Calculated properties

formula; space group; method; calculated onset above band gap [eV]; onset of direct absorption at 10 per μm [eV]; direct absorption at 589 nm [per μm]; efficiency of an ideal solar cell 0.5 μm thick by direct absorption [%]
tetragonal Tl4HgF4 (thallium mercury fluoride); No. 87; r2SCAN+rVV10 shifted to the HSE06 gap; 0.81; 3.51; 0.00; 1.8
orthorhombic CaYCr2O8 (calcium yttrium chromium oxide); No. 22; r2SCAN+U shifted to the HSE06 gap; 0.32; 1.87; 31; 15.5
monoclinic Rb2BaCu2H6 (rubidium barium copper hydride); No. 12; r2SCAN shifted to the HSE06 gap; 0.53; 3.45; 0.00; 9.7
orthorhombic In3VF6 (indium vanadium fluoride); No. 58; r2SCAN+U shifted to the HSE06 gap; 0.50; 2.75; 0.00; 11.1